We ran rev-vdW-DF2 on the oxygen atom adsorbed on the Al/Ru termination of RuAl(110) (weakest-bound of 8 O_ads per cell (10.5 nm⁻²), lowest-energy site, the rest coadsorbed) and found that its largest displacement of a host atom (in the cell, from all its O atoms together) is 0.38 Å and its strain energy of the host lattice (in the cell, from all its O atoms together) is 0.94 eV.
When subsurface O_i in Ru(0001) (O coverage 15.7 atoms/nm² (9 per cell), most weakly bound atom at its most stable site 2.15–4.3 Å below the surface, the rest staying adsorbed) is calculated with rev-vdW-DF2, the largest displacement of a host atom (in the cell, from all its O atoms together) is 0.33 Å and the strain energy of the host lattice (in the cell, from all its O atoms together) is 3.31 eV.
We ran rev-vdW-DF2 on atomic H on the Si-terminated hexagonal MoSi2(10-11) surface (weakest-bound of 7 H_ads per cell (9.8 nm⁻²), lowest-energy site, the rest coadsorbed) and found that its largest displacement of a host atom (in the cell, from all its H atoms together) is 0.34 Å and its strain energy of the host lattice (in the cell, from all its H atoms together) is 0.89 eV.
When subsurface P_i in Pd(100) (P: 1.6 at./nm², strongest-binding site 2.15–4.3 Å deep) is calculated with rev-vdW-DF2, the largest displacement of a host atom is 0.47 Å and the strain energy of the host lattice is 1.51 eV.
We ran rev-vdW-DF2 on interstitial O beneath the mixed Si/Ti-terminated (131) surface of C54 TiSi₂ (axes a < b < c, the most weakly bound atom of an adsorbed layer of 9.5 O atoms/nm² (7 per cell), with the others left on the surface, most stable site 2.15 to 4.3 Å deep) and found that its largest displacement of a host atom (in the cell, from all its O atoms together) is 1.01 Å and its strain energy of the host lattice (in the cell, from all its O atoms together) is 2.43 eV.
When the surface-bound F atom on the Si-terminated ZrSi₂(021) slab (axes c < a < b, the most weakly bound atom of an adsorbed layer of 4.9 F atoms/nm² (3 per cell), with the others left on the surface, most stable site) is calculated with rev-vdW-DF2, the largest displacement of a host atom (in the cell, from all its F atoms together) is 0.31 Å and the strain energy of the host lattice (in the cell, from all its F atoms together) is 0.45 eV.
When S_ad on the (110) face of W (1.8 S atoms per nm², energetically preferred site) is calculated with rev-vdW-DF2, the largest displacement of a host atom is 0.07 Å and the strain energy of the host lattice is 0.13 eV.
When interstitial P in the subsurface of Si/Ti-terminated TiSi(210) (axes b < c < a, 1.0 P atoms/nm², most stable site up to 2.15 Å deep) is calculated with rev-vdW-DF2 (remark: metastable, as a structure with a displaced host atom lies over 1 eV lower), the largest displacement of a host atom is 0.70 Å and the strain energy of the host lattice is 1.79 eV.
We ran rev-vdW-DF2 on Si_ad on the (110) face of Cu (1.8 Si atoms per nm², energetically preferred site) and found that its largest displacement of a host atom is 0.15 Å and its strain energy of the host lattice is 0.13 eV.
When the transition state for phosphorus diffusion into stepped iridium(211) (P coverage 1.4 atoms/nm², between the most stable subsurface sites at depths of up to 2.15 Å and 2.15–4.3 Å) is calculated with rev-vdW-DF2 (remark: the saddle leads to a state with a displaced host atom), the largest displacement of a host atom is 0.69 Å and the strain energy of the host lattice is 3.88 eV.
We ran rev-vdW-DF2 on subsurface interstitial O under the Sc-terminated ScSi(010) surface (axes c < a < b, the most weakly bound atom of an adsorbed layer of 5.2 O atoms/nm² (3 per cell), with the others left on the surface, most stable site 2.15 to 4.3 Å deep) (remark: metastable, as a structure with a displaced host atom lies lower) and found that its largest displacement of a host atom (in the cell, from all its O atoms together) is 0.27 Å and its strain energy of the host lattice (in the cell, from all its O atoms together) is 0.91 eV.
When interstitial F in the subsurface of Si-terminated TaSi₂(101̄2) (weakest-bound of 10 F_ads per cell (9.8 nm⁻²) taken to its lowest-energy F_sub site ≤ 2.15 Å deep, the rest remaining F_ads) is calculated with rev-vdW-DF2 (remark: the layer reconstructs the surface, and other reconstructions may be lower; metastable, as a structure with a displaced host atom lies over 1 eV lower), the largest displacement of a host atom (in the cell, from all its F atoms together) is 1.65 Å and the strain energy of the host lattice (in the cell, from all its F atoms together) is 5.47 eV.
We ran rev-vdW-DF2 on phosphorus interstitial in the subsurface region of tetragonal WSi₂(112) (Si-terminated) (1.2 P atoms/nm², lowest-energy site within 2.15 Å below the surface) (remark: a host atom moved far off its site; metastable, as a structure with a displaced host atom lies over 1 eV lower) and found that its largest displacement of a host atom is 1.21 Å and its strain energy of the host lattice is 4.88 eV.
We ran rev-vdW-DF2 on atomic N on the Si-terminated MnP-type RhSi(011) surface (axes b < a < c, the most weakly bound atom of an adsorbed layer of 5.1 N atoms/nm² (4 per cell), with the others left on the surface, most stable site) (remark: metastable, as a structure with another adatom moved lies lower) and found that its largest displacement of a host atom (in the cell, from all its N atoms together) is 1.01 Å and its strain energy of the host lattice (in the cell, from all its N atoms together) is 3.80 eV.
When subsurface H_i in Mo(111) (1.9 H atoms/nm², lowest-energy site within 2.15 Å below the surface) is calculated with rev-vdW-DF2, the largest displacement of a host atom is 0.17 Å and the strain energy of the host lattice is 0.19 eV.
When the transition state for diffusion of F into the Si-terminated NiSi2(111) surface (the most weakly bound atom of an adsorbed layer of 5.9 F atoms/nm² (3 per cell), with the others left on the surface, between its most stable site on the surface and that up to 2.58 Å deep) is calculated with rev-vdW-DF2 (remark: a whole plane shifted sideways, so it may depend on the slab's size; the saddle leads to a state with another adatom moved), the largest displacement of a host atom (in the cell, from all its F atoms together) is 0.95 Å and the strain energy of the host lattice (in the cell, from all its F atoms together) is 1.86 eV.